First-principles data

When SrCaMgBr6 [P-31c, no. 163] is calculated with r2SCAN with spin–orbit coupling, the VB spin splitting is 0.00 meV, the valence-band spin-splitting constant is 0.00 eV Å, the energy separation of the spin-split conduction bands is 0.00 meV and the coefficient α of the linear-in-k spin splitting in the conduction band is 0.00 eV Å.